DFT results

crystal & space group & method & net magnetic moment μ [Bohr magnetons per atom] \\
\hline
Al$_2$CNOSc & R$\bar{3}$m & rev-vdW-DF2 & 0.00 \\